First-principles data

Task: estimate the r²SCAN result for TaCoNiAl (F-43m, No. 216) ((1,1) superlattice).
Answer: density of states N(E) averaged over approximately E$_{F}$ ± 0.4 eV 0.850 states/eV per atom, arithmetic mean of the Voigt and Reuss shear moduli 52.16 GPa, Young's modulus (Voigt–Reuss–Hill average) 145.0 GPa, isotropic Poisson ratio (VRH) 0.390, polycrystalline longitudinal sound velocity 5.250 km/s and polycrystalline transverse sound velocity 2.233 km/s

Q: What does HSE12 give for Hf$_{3}$Zr$_{3}$FeSe$_{2}$ (P31m, No. 157) ((2,2) superlattice)?
A: The density of states N(E) averaged over approximately E$_{F}$ ± 0.4 eV is 0.351 states/eV per atom.